Computed values

Hf₂SiAsTe₂ in P-4m2, #115 by r2SCAN+rVV10 (remark: metallic, and in good metals electrons carry most of the heat) → electronic thermal conductivity by Wiedemann Franz at 300 K (r2SCAN) 45 W/(m K), bulk over shear modulus 1.39, longitudinal sound speed 3.40 km/s, transverse sound speed 2.06 km/s, mean sound speed 2.28 km/s, Debye temperature 239 K, minimum lattice thermal conductivity 0.52 W/(m K)
Ti₃SnN in Cmcm, #63 by r²SCAN (remark: metallic, and in good metals electrons carry most of the heat) → electronic thermal conductivity by Wiedemann Franz at 300 K 14 W/(m K), bulk over shear modulus 2.10, longitudinal sound speed 6.26 km/s, transverse sound speed 3.38 km/s, mean sound speed 3.77 km/s, Debye temperature 456 K, minimum lattice thermal conductivity 1.2 W/(m K)
Ta₂CoAl₃ in R-3m, #166 by r²SCAN (remark: metallic, and in good metals electrons carry most of the heat) → electronic thermal conductivity by Wiedemann Franz at 300 K 18 W/(m K), bulk over shear modulus 1.37, longitudinal sound speed 6.11 km/s, transverse sound speed 3.72 km/s, mean sound speed 4.11 km/s, Debye temperature 500 K, minimum lattice thermal conductivity 1.3 W/(m K)
Y₂AlSi₂ in Immm, #71 by r²SCAN (remark: metallic, and in good metals electrons carry most of the heat) → electronic thermal conductivity by Wiedemann Franz at 300 K 28 W/(m K), bulk over shear modulus 1.45, longitudinal sound speed 6.44 km/s, transverse sound speed 3.86 km/s, mean sound speed 4.27 km/s, Debye temperature 466 K, minimum lattice thermal conductivity 1.1 W/(m K)
BaRhSnGe₂ in I4mm, #107 by r²SCAN (remark: metallic, and in good metals electrons carry most of the heat) → electronic thermal conductivity by Wiedemann Franz at 300 K 30 W/(m K), bulk over shear modulus 2.05, longitudinal sound speed 4.26 km/s, transverse sound speed 2.31 km/s, mean sound speed 2.58 km/s, Debye temperature 270 K, minimum lattice thermal conductivity 0.61 W/(m K)
V4AlC2P in P-6m2 by r²SCAN (remark: metallic, and in good metals electrons carry most of the heat) → electronic thermal conductivity by Wiedemann Franz at 300 K 37 W/(m K), bulk over shear modulus 1.36, longitudinal sound speed 8.78 km/s, transverse sound speed 5.35 km/s, mean sound speed 5.91 km/s, Debye temperature 781 K, minimum lattice thermal conductivity 2.1 W/(m K)
CaZrNi2As2 in P63/mmc by r²SCAN (remark: metallic, and in good metals electrons carry most of the heat) → electronic thermal conductivity by Wiedemann Franz at 300 K 20 W/(m K), bulk over shear modulus 2.04, longitudinal sound speed 5.36 km/s, transverse sound speed 2.92 km/s, mean sound speed 3.26 km/s, Debye temperature 373 K, minimum lattice thermal conductivity 0.92 W/(m K)
CaNi₂Ga in P6₃/mmc, #194 by r²SCAN (remark: metallic, and in good metals electrons carry most of the heat) → electronic thermal conductivity by Wiedemann Franz at 300 K 54 W/(m K), bulk over shear modulus 2.27, longitudinal sound speed 4.69 km/s, transverse sound speed 2.47 km/s, mean sound speed 2.77 km/s, Debye temperature 316 K, minimum lattice thermal conductivity 0.79 W/(m K)